DFT results

## Ag4SrBa3P2As2 (Cm, no. 8)
HSE06 results
remark: doubtful: it includes the strain energy of another functional's geometry
energy of mixing ΔE_mix (reference states: Sr2Ag2PAs and Ba2Ag2PAs, both in space group P-6m2): 4.095 meV atom⁻¹

## Ag2SrBaPAs (Imm2, no. 44)
HSE06 results
remark: doubtful: it includes the strain energy of another functional's geometry
energy of mixing ΔE_mix (reference states: Sr2Ag2PAs and Ba2Ag2PAs, both in space group P-6m2): 8.463 meV atom⁻¹